Simulation summary

Os adatom on Rh(110); PBEsol (remark: the same calculation in r2SCAN+rVV10 missed its lab check on metal adatoms; functionals disagree on its spin); adatom adsorption energy E_ads (gas-phase atom as zero, negative if bound) -7.575 eV
a single W adatom on one layer of pseudomorphic Ru on Mo(110); RPBE (remark: the same calculation in r2SCAN+rVV10 missed its lab check on metal adatoms; probably depends on the cell's size; the added element's arrangement is assumed); adatom adsorption energy E_ads (gas-phase atom as zero, negative if bound) -6.371 eV
Hf adatom on Cu(110); RPBE (remark: the same calculation in r2SCAN+rVV10 missed its lab check on metal adatoms; the adatom is metastable, as it's lower once it enters or rearranges the surface; the adatom is partly embedded, or the surface buckles under it); adatom adsorption energy E_ads (gas-phase atom as zero, negative if bound) -4.665 eV
Ag self-adatom on Ag(110); r2SCAN+rVV10 (remark: this method missed its lab check on metal adatoms); adatom adsorption energy E_ads (gas-phase atom as zero, negative if bound) -2.900 eV